S vacancy with added NH near the interface of amorphous HfO$_{2}$ on single-layer MoS$_{2}$, 1.5 Å from interface 1, on the MoS$_{2}$ monolayer side / HSE06+D3(BJ) (remark: one site in one model; shallow levels aren't counted; the passivant doesn't stay bonded at the defect; includes a wider rearrangement of the stack) / lowest-energy charge state when the Fermi level lies at the monolayer MoS$_{2}$ valence-band edge: 2 e / equilibrium charge state (E$_{F}$ at the 1L-MoS$_{2}$ CBM): 0.00 e